First-principles data

With DFT (PBEsol), we obtain for Ti substituting for In in In2GeSiO7 (space group Cm) (1 in 6) (remark: doubtful) a M_tot per cell of 0.333 μB and a max. atomic spin moment ms of 0.241 μB.

With PBE0, we obtain for the Re_In defect in indium nitride (InN) (space group F-43m, no. 216) (sublattice concentration 1/16) (remark: doubtful) a M_tot per cell of 0.250 μB and a max. atomic spin moment ms of 1.134 μB.

Calculations on P substituting for S (next to 2 Mg and 2 Zn) in MgZn5S3Se3 (space group Cm) (11.1% P) with DFT (r2SCAN) yield a M_tot per cell of 1 μB and a max. atomic spin moment ms of 0.318 μB.

Calculations on the neutral Vac_Sb defect (site 2 of 2) in Al5P2Sb3 (space group Imm2, no. 44) (30 atoms per supercell) with r²SCAN+rVV10 yield a M_tot per cell of 1 μB and a max. atomic spin moment ms of 0.088 μB.

With r²SCAN+rVV10, we obtain for the Cd_Si defect (6-fold site) in benitoite-type BaSi4O9 (sublattice concentration 1/8) a M_tot per cell of 2 μB and a max. atomic spin moment ms of 0.241 μB.

Calculations on the P_S defect (2-fold site) in PtGeS2Se (space group C2/m, no. 12) (12.5% P doping) with DFT (r2SCAN) yield a M_tot per cell of 1 μB and a max. atomic spin moment ms of 0.449 μB.

Calculations on the O_F defect (10-fold site) in K2ThF6 (potassium thorium fluoride) (space group P-62m, no. 189) (16.7% O doping) with DFT (LDA) yield a M_tot per cell of 1 μB and a max. atomic spin moment ms of 0.687 μB.

With DFT (PBEsol), we obtain for the Mo_Al defect in chalcopyrite silver aluminum sulfide (sublattice concentration 1/10) a M_tot per cell of 1 μB and a max. atomic spin moment ms of 0.568 μB.